Mg2 S2 Te3 Zn3 (#160) by hybrid DFT (HSE06) => volume per atom 26.7 Å^3/atom
Cl1 Fe1 Na1 O6 (#149) by DFT (PBEsol) => volume per atom 11.0 Å^3/atom